Calculated properties

cubic InAl$_{3}$P$_{4}$ [P$\bar{4}$3m, cubic], Cu$_{\mathrm{i}}$, chemically ordered alloy
functional: DD-RSH-CAM + a hydrogenic model with r2SCAN's band mass
remark: a lower state may be missing; less sure for a partly filled d or f shell; this method missed its lab check
(+/0) defect level above the top of the valence band: 2.47 eV
(+/0) defect level below the bottom of the conduction band: 0.08 eV

4H-SiC, (Vac$_{\mathrm{C}}$ + P$_{\mathrm{C}}$) complex, C(h)–C(h) pair, M = 1 μB (q = 0), M = 0 μB (q = -1)
functional: DFT-HSE06
remark: one charge is never the lowest (negative U)
(0/-) defect level above the top of the valence band: 2.19 eV
(0/-) defect level below the bottom of the conduction band: 0.95 eV

triclinic Ge$_{4}$SeS$_{3}$ [P$\bar{1}$, triclinic], P$_{\mathrm{Se}}$, chemically ordered alloy
functional: DD-RSH-CAM
remark: may be too deep; this method missed its lab check
(0/-) defect level above the top of the valence band: 0.22 eV
(0/-) defect level below the bottom of the conduction band: 1.35 eV

MgO, Cu$_{\mathrm{Mg}}$, net spin moment: 1 μB for charge 0, 0 μB for charge -1
functional: DD-r2SCAN
(0/-) defect level above the top of the valence band: 5.23 eV
(0/-) defect level below the bottom of the conduction band: 3.39 eV

C [Fd-3m], S on C's site next to a vacancy of C, net spin 1 μB at charge -1 and 0 μB at charge -2
functional: HISS
remark: this method missed its lab check
(-/2-) defect level above the top of the valence band: 5.15 eV
(-/2-) defect level below the bottom of the conduction band: 0.87 eV

ferroelectric LiNbO$_{3}$, Ir$_{\mathrm{Li}}$
functional: DFT-HSE06
remark: spin-orbit coupling matters here, and is left out; less sure for a partly filled d or f shell; the host's gap is unsure
(2+/2-) defect level above the top of the valence band: 4.23 eV
(2+/2-) defect level below the bottom of the conduction band: 0.90 eV
(2-/4-) defect level above the top of the valence band: 4.72 eV
(2-/4-) defect level below the bottom of the conduction band: 0.41 eV

stibnite Sb$_{2}$S$_{3}$, Ti$_{\mathrm{i}}$
functional: DFT-HSE06
remark: a lower state may be missing; less sure for a partly filled d or f shell; a charge may not be stable; the guest may have taken a host atom's site; this method missed its lab check
(0/2-) defect level above the top of the valence band: 1.59 eV
(0/2-) defect level below the bottom of the conduction band: 0.25 eV

rhombohedral Bi$_{2}$Te$_{3}$ [R$\bar{3}$m, rhombohedral], K$_{\mathrm{Bi}}$
functional: DD-RSH-CAM + a hydrogenic model with r2SCAN's band mass
remark: spin-orbit coupling matters here, and is left out; this method missed its lab check
(0/-) defect level above the top of the valence band: 0.00 eV
(0/-) defect level below the bottom of the conduction band: 0.70 eV
(-/2-) defect level above the top of the valence band: 0.00 eV
(-/2-) defect level below the bottom of the conduction band: 0.70 eV

cubic Al$_{8}$SbAs$_{7}$ [F$\bar{4}$3m, cubic], Ag$_{\mathrm{i}}$, chemically ordered alloy
functional: r2SCAN with HSE06 band edges + a hydrogenic model with r2SCAN's band mass
remark: a lower state may be missing; less sure for a partly filled d or f shell
(+/0) defect level above the top of the valence band: 1.62 eV
(+/0) defect level below the bottom of the conduction band: 0.03 eV

monoclinic HfO2 [P21/c], La on Hf's site next to Sn on Hf's site, in its lowest form at each charge
functional: DD-r2SCAN
remark: not checked against measurements
(0/-) defect level above the top of the valence band: 1.46 eV
pressure dependence of the (0/-1) level above E$_{V}$, d(E$_{T}$ − E$_{V}$)/dP: 8 meV/GPa
shift per unit pressure of the (0/-1) trap depth measured from the conduction band edge, E$_{C}$ − E$_{T}$: 0 meV/GPa

monoclinic ScAl$_{7}$N$_{8}$ [Cm, monoclinic], P$_{\mathrm{i}}$, chemically ordered alloy
functional: r2SCAN with HSE06 band edges
remark: a lower state may be missing; an unsure finite-size correction; the host's gap may be too narrow
(3+/0) defect level above the top of the valence band: 2.38 eV
(3+/0) defect level below the bottom of the conduction band: 2.96 eV

2H-WSe$_{2}$ [P6$_{3}$/mmc, hexagonal], Vac$_{\mathrm{Se}}$, net spin moment: 0 μB for charge 0, 1 μB for charge -1
functional: DFT-r2SCAN
remark: this method missed its lab check
(0/-) defect level above the top of the valence band: 0.97 eV
(0/-) defect level below the bottom of the conduction band: 0.11 eV

HfZrO$_{4}$ [P2$_{1}$, monoclinic], Pt$_{\mathrm{Zr}}$, chemically ordered alloy
functional: DFT-HSE06
remark: spin-orbit coupling matters here, and is left out; less sure for a partly filled d or f shell; a charge may not be stable; the host's gap may be too narrow
(0/-) defect level above the top of the valence band: 2.88 eV
(0/-) defect level below the bottom of the conduction band: 2.86 eV
(-/2-) defect level above the top of the valence band: 3.04 eV
(-/2-) defect level below the bottom of the conduction band: 2.69 eV

alpha-quartz GeO$_{2}$, Al$_{\mathrm{Ge}}$, total magnetization (μB): 2 for q = +1, 1 for q = 0, metastable minimum for q = 0
functional: HISS
remark: this method missed its lab check
(+/0) defect level above the top of the valence band: 1.23 eV
(+/0) defect level below the bottom of the conduction band: 5.68 eV

tantalum substituted on the Hf sublattice and paired with a neighbouring S vacancy in free-standing 1T-HfS$_{2}$ monolayer
functional: rev-vdW-DF2
remark: a carrier spreads over the cell; such values missed their lab check
(+/0) defect level above the top of the valence band: 0.98 eV
(+/0) defect level below the bottom of the conduction band: 0.24 eV
(+1/0) charge transition level relative to the vacuum level: -5.54 eV

tetragonal MgZnSe$_{2}$ [P$\bar{4}$m2, tetragonal], C$_{\mathrm{Zn}}$, chemically ordered alloy
functional: r2SCAN+rVV10 with HSE06 band edges
remark: the host's gap may be too narrow
(2+/+) defect level above the top of the valence band: 0.98 eV
(2+/+) defect level below the bottom of the conduction band: 1.96 eV
(+/0) defect level above the top of the valence band: 1.40 eV
(+/0) defect level below the bottom of the conduction band: 1.55 eV
(0/-) defect level above the top of the valence band: 2.14 eV
(0/-) defect level below the bottom of the conduction band: 0.80 eV

Si, (Sn$_{\mathrm{Si}}$ + Au$_{\mathrm{Si}}$) complex, net spin moment: 1 μB for charge 0, 0 μB for charge -1
functional: HISS
remark: this method missed its lab check
(0/-) defect level above the top of the valence band: 0.93 eV
(0/-) defect level below the bottom of the conduction band: 0.49 eV

nitrogen adatom on a single layer of MoSi$_{2}$N$_{4}$ in vacuum, with no substrate
functional: dielectric-dependent range-separated hybrid r2SCAN
remark: such values missed their lab check
(+/0) defect level above the top of the valence band: 0.42 eV
(+/0) defect level below the bottom of the conduction band: 2.43 eV
(+1/0) charge transition level relative to the vacuum level: -5.61 eV
(0/-) defect level above the top of the valence band: 1.33 eV
(0/-) defect level below the bottom of the conduction band: 1.52 eV
(0/-1) charge transition level relative to the vacuum level: -4.70 eV

monoclinic Ga$_{2}$O$_{3}$, (Vac$_{\mathrm{O}}$ + Sn$_{\mathrm{Ga}}$) complex, Ga site of CN 6 (mean Ga–O 2.00 Å) plus O site of CN 4 (mean O–Ga 2.01 Å), net spin 1 μB at charge +2, 0 μB at charge +1, metastable at charges +2 and +1
functional: DFT-r2SCAN
remark: one charge is never the lowest (negative U); the pair isn't bound at some charges; this method missed its lab check
(2+/+) defect level above the top of the valence band: 1.64 eV
(2+/+) defect level below the bottom of the conduction band: 1.39 eV

c-In$_{2}$O$_{3}$, (Vac$_{\mathrm{In}}$ + F$_{\mathrm{O}}$) complex, on In bonded to 6 O at 2.19 Å on average, magnetization 1 μB per cell at charge -1 and 0 μB per cell at charge -2
functional: HISS
remark: one charge is never the lowest (negative U); this method missed its lab check
(-/2-) defect level above the top of the valence band: 2.17 eV
(-/2-) defect level below the bottom of the conduction band: 1.37 eV

an adatom of Ti on free-standing monolayer SnSe (puckered)
functional: DFT-HSE06
remark: the same atoms are lower as another defect; such values missed their lab check
(+/0) defect level above the top of the valence band: 0.85 eV
(+/0) defect level below the bottom of the conduction band: 0.75 eV
(+1/0) charge transition level relative to the vacuum level: -3.93 eV
(0/-) defect level above the top of the valence band: 1.26 eV
(0/-) defect level below the bottom of the conduction band: 0.34 eV
(0/-1) charge transition level relative to the vacuum level: -3.52 eV

rutile TiO$_{2}$, Ru$_{\mathrm{Ti}}$, net spin moment: 1 μB for charge -1, 0 μB for charge -2
functional: DFT-HSE06
remark: depends on the cell's size
(-/2-) defect level above the top of the valence band: 2.75 eV
(-/2-) defect level below the bottom of the conduction band: 0.67 eV

B-Nb$_{2}$O$_{5}$, Pb$_{\mathrm{Nb}}$
functional: r2SCAN with HSE06 band edges
remark: spin-orbit coupling matters here, and is left out; the host's gap is unsure; the carriers probably lie mostly on the host's atoms; this method missed its lab check
(+/-) defect level above the top of the valence band: 1.23 eV
(+/-) defect level below the bottom of the conduction band: 2.83 eV

rock salt PbSe [Fm$\bar{3}$m, cubic], Ga$_{\mathrm{Pb}}$
functional: r2SCAN+rVV10 with HSE06 band edges
remark: spin-orbit coupling matters here, and is left out; this method missed its lab check
(+/-) defect level above the top of the valence band: 0.43 eV
(+/-) defect level below the bottom of the conduction band: 0.29 eV